Calculated properties

Task: estimate the HSE06 result for Pt on a lattice site paired with a C interstitial (Pt_Si–C_i) in diamond cubic silicon [Fd-3m] (charge -1, spin 1/2, about Cs symmetry, nucleus: Si with 4 Si at 2.34 to 2.36 Å, 3.24 Å from the atom with the most spin, mean of 2 alike).
Answer: Voronoi atomic spin population ρ 0.032 electrons, spin-up minus spin-down s occupation in the atom's PAW sphere 0.004 electrons, spin-up minus spin-down p occupation in the atom's PAW sphere 0.011 electrons and integrated d spin density inside the atomic PAW sphere 0.001 electrons